Calculated properties

GeLa2Zn3 [#25] / r²SCAN+D3(BJ)-ATM+SOC / density of states within about 0.4 eV of the Fermi energy: 0.767 states/eV per atom
PS8V4 [#216], neutral vanadium on the S site (4-fold site), 26-atom cell / PBEsol+DMFT / largest lasting magnetic moment of any d shell in the paramagnetic regime: 0.623 μ_B / largest instantaneous d-shell magnetic moment: 1.893 μ_B
N2OTaY [#62], (110) face, 9.2 Å film / TM / electron affinity: 3.41 eV
Al2Se4Zn [#121], (101) face, 4.9 Å film / DFT-PBEsol / E_surf: 0.41 J m-2